* SrGeTeO6 [P312]: r2SCAN distance to the next valence band 0.03 eV
* La3O3Se [R-3]: r2SCAN distance to the next valence band 2.94 eV
* C11H9F2N3O [P-1]: r²SCAN+rVV10 distance to the next valence band 0.00 eV
* Rb2Zn3SiP4 [C222]: r2SCAN distance to the next valence band 0.01 eV
* Sr2CaO3 [Fddd]: r2SCAN distance to the next valence band 0.00 eV
* BaSr2V2O8 [R-3m]: r2SCAN distance to the next valence band 0.00 eV
* SrPbHg2F8 [I-4m2]: r2SCAN distance to the next valence band 1.09 eV
* BiCdSe2Cl [C2/m]: r²SCAN+rVV10 distance to the next valence band 0.06 eV
* SnSe2 [Ibam]: r²SCAN+rVV10 distance to the next valence band 0.00 eV
* C18H12F4I2N2 [P-1]: r²SCAN+rVV10 distance to the next valence band 0.36 eV
* Na3Tb3ZrS8 [R-3m]: r2SCAN distance to the next valence band 0.00 eV
* RbKB2Br8 [R-3]: r²SCAN+rVV10 distance to the next valence band 0.00 eV
* C10H17NO5S [P-1]: r²SCAN+rVV10 distance to the next valence band 0.07 eV
* In2Te2Se [Cc]: r²SCAN+rVV10 distance to the next valence band 0.01 eV
* C15H10F2N2O5 [Pc]: r²SCAN+rVV10 distance to the next valence band 0.00 eV
* LaPdSb [F-43m]: r²SCAN+rVV10 distance to the next valence band 0.00 eV
* TbYH2I4 [P-6m2]: r²SCAN+rVV10 distance to the next valence band 0.23 eV
* La2O2Se [P-3m1]: r2SCAN distance to the next valence band 0.00 eV
* LiTlSr2Br6 [R3]: r²SCAN+rVV10 distance to the next valence band 0.70 eV
* IrBiP [P21/c]: r2SCAN distance to the next valence band 0.29 eV
* KCuPdSe5 [P21/m]: r2SCAN distance to the next valence band 0.00 eV
* Lu(OH)3 [R-3]: r2SCAN distance to the next valence band 0.00 eV
* ZnAl2Se4 [I-42m]: r2SCAN distance to the next valence band 0.00 eV
* C19H14F3N3 [P-1]: r²SCAN+rVV10 distance to the next valence band 0.06 eV